Computed values

Formula & Case & Theory & Remark & Result \\
\hline
a-HfO$_2$ (6.7 OH/nm²) & reaction O-H* + HfCp(OMe)3 → O-Hf(OMe)3* + CpH (HfCp(OMe)3 = (cyclopentadienyl)trimethoxohafnium) at a full inhibitor layer of acetic acid (bound by AcOH + OH* → C2H3O2* + H2O; 6.7 per nm²), less one molecule per cell,, at a gas pressure of 10 Pa, in a 1.19 nm² simulation cell & transition-state theory on ωB97M-V//r2SCAN+rVV10 & not checked against measurements; a surface atom is drawn up, over an unknown barrier; an unconfirmed saddle; one patch of a glass that a learned potential made; with estimated vibrations & common logarithm of the net per-site reaction rate in s⁻¹ at 150 °C, competition from other reactions ignored -15.8; common logarithm of the net per-site reaction rate in s⁻¹ at 250 °C, competition from other reactions ignored -14.2; common logarithm of the net per-site reaction rate in s⁻¹ at 350 °C, competition from other reactions ignored -13.1 \\
pristine Ru(0001) & bis(ethylcyclopentadienyl)ruthenium adsorbed on a full inhibitor layer of phenol (bound by phenol → C6H5O* + ½ H2; 2.5 per nm²), less one molecule per cell,, 1.57 nm² surface unit cell & r2SCAN+rVV10 & - & shortest H–Ru distance between the molecule and the surface (H in the molecule, Ru in the surface) 2.14 angstrom; elevation of the precursor's Ru above the highest non-hydrogen atom of the undisturbed layer 2.6 angstrom; Bader charge of the adsorbate -0.03 e \\
a-SiO$_2$ (4.1 OH/nm²) & reaction O-H* + RuCpEt(CO)2 → O-RuEt(CO)2* + CpH (RuCpEt(CO)2 = dicarbonyl(cyclopentadienyl)(ethyl)ruthenium) at a full inhibitor layer of acetic acid (bound by AcOH + OH* → C2H3O2* + H2O; 3.4 per nm²), less one molecule per cell,, at a gas pressure of 10 Pa, in a 1.45 nm² simulation cell & transition-state theory on ωB97M-V//r2SCAN+rVV10 & not checked against measurements; one patch of a glass that a learned potential made; the slab has a lower form; with estimated vibrations & common logarithm of the net per-site reaction rate in s⁻¹ at 150 °C, competition from other reactions ignored -14.6; common logarithm of the net per-site reaction rate in s⁻¹ at 250 °C, competition from other reactions ignored -12.2; common logarithm of the net per-site reaction rate in s⁻¹ at 350 °C, competition from other reactions ignored -10.5 \\
pristine Cu(111) & (2,4-dimethylpentadienyl)(ethylcyclopentadienyl)ruthenium adsorbed on a full inhibitor layer of acetylacetone (enol) (bound by Hacac → C5H7O2* + ½ H2; 2.7 per nm²), 1.48 nm² surface unit cell & transition-state theory on optB88-vdW//r2SCAN+rVV10 & not checked against measurements; with estimated vibrations & activation energy of non-dissociative desorption at 250 °C (Arrhenius) 0.70 eV; log10 k$_{des}$ (k$_{des}$ in s⁻¹) for desorption of the intact molecule at 150 °C 10.6; log10 k$_{des}$ (k$_{des}$ in s⁻¹) for desorption of the intact molecule at 250 °C 12.2 \\
pristine TiN(100) & reaction C2H6ClSi* → CH3* + CH3ClSi* at a full inhibitor layer of dichlorodimethylsilane (bound by SiMe2Cl2 → SiC2H6Cl* + Cl*; 1.7 per nm²), 1.78 nm² surface unit cell & transition-state theory on rev-vdW-DF2//r2SCAN+rVV10 & r2SCAN+rVV10 missed its lab check on layers' densities and losses; faster ways of decomposing weren't searched; the product can fall back, so it assumes a further step that takes 1 s; the products may lie far above their lowest places; with estimated vibrations & common logarithm of the net per-site reaction rate in s⁻¹ at 150 °C, competition from other reactions ignored -15.6; common logarithm of the net per-site reaction rate in s⁻¹ at 250 °C, competition from other reactions ignored -12.7; common logarithm of the net per-site reaction rate in s⁻¹ at 350 °C, competition from other reactions ignored -10.7; common logarithm of the net per-site reaction rate in s⁻¹ at 450 °C, competition from other reactions ignored -9.2 \\
β-Si3N4(0001) with 6.0 OH and 6.0 NH per nm², carrying the product of O-H* + Ru(acac)2(CO)2 → O-Ru(acac)(CO)2* + Hacac & reaction Ru(acac)(CO)2* + H2 → RuH(CO)2* + Hacac, at a gas pressure of 10 Pa, in a 1.50 nm² simulation cell & transition-state theory on rev-vdW-DF2//r2SCAN+rVV10 & not checked against measurements; the precursor's own reaction is doubtful; the slab has a lower form & common logarithm of the net per-site reaction rate in s⁻¹ at 150 °C, competition from other reactions ignored -3.2; common logarithm of the net per-site reaction rate in s⁻¹ at 250 °C, competition from other reactions ignored -2.1; common logarithm of the net per-site reaction rate in s⁻¹ at 350 °C, competition from other reactions ignored -1.4; common logarithm of the net per-site reaction rate in s⁻¹ at 450 °C, competition from other reactions ignored -0.9 \\
Mo(110)-(2×1)-O (0.5 ML, threefold hollow sites) & bis(ethylcyclopentadienyl)ruthenium adsorbed on a full inhibitor layer of aniline (bound by aniline → C6H6N* + ½ H2; 3.9 per nm²), less one molecule per cell,, 1.82 nm² surface unit cell & transition-state theory on r2SCAN+rVV10 & not checked against measurements; with estimated vibrations & activation energy of non-dissociative desorption at 250 °C (Arrhenius) 0.70 eV; log10 of the desorption prefactor of the molecularly adsorbed species in s⁻¹ at 250 °C 18.2; log10 k$_{des}$ (k$_{des}$ in s⁻¹) for desorption of the intact molecule at 150 °C 9.9; log10 k$_{des}$ (k$_{des}$ in s⁻¹) for desorption of the intact molecule at 250 °C 11.5; log10 k$_{des}$ (k$_{des}$ in s⁻¹) for desorption of the intact molecule at 350 °C 12.6 \\
bare W(110) & HfCl4 adsorbed on a full inhibitor layer of (tert-butyl)(dimethylamino)dimethylsilane (bound by SiMe2(tBu)(NMe2) → SiC8H20N* + ½ H2; 2.0 per nm²), 1.48 nm² cell, gas at 10 Pa & transition-state theory on optB88-vdW//r2SCAN+rVV10 & not checked against measurements; it binds more strongly between the inhibitors; rates may be too high at low temperature; with estimated vibrations & log10(equilibrium coverage) of the molecularly adsorbed species at 250 °C, as a fraction of sites and with reactions neglected -7.2 \\
amorphous Al2O3 with 7.2 OH per nm² & reaction O-H* + Ru(dmpd)2 → O-Ru(dmpd)* + Hdmpd (Ru(dmpd)2 = bis(2,4-dimethylpentadienyl)ruthenium), 2.22 nm² cell, gas at 10 Pa & transition-state theory on rev-vdW-DF2//r2SCAN+rVV10 & this method missed its lab check on sticking probabilities; a lower path may exist; one patch of a glass that a learned potential made; the saddle may be that of another motion; the slab has a lower form & common logarithm of the net per-site reaction rate in s⁻¹ at 150 °C, competition from other reactions ignored -6.0; common logarithm of the net per-site reaction rate in s⁻¹ at 250 °C, competition from other reactions ignored -5.2; common logarithm of the net per-site reaction rate in s⁻¹ at 350 °C, competition from other reactions ignored -4.7; common logarithm of the net per-site reaction rate in s⁻¹ at 450 °C, competition from other reactions ignored -4.3 \\